[r2SCAN meta-GGA] Ti4MoC5 (R-3m), yttrium dissolved at low concentration: ΔH_sol(Y on Mo site) = 0.20 eV, enthalpy of solution of Y substituting for Mo at the solubility limit = 1.25 eV, misfit volume of substitutional yttrium on the molybdenum sublattice = 9.1 Å^3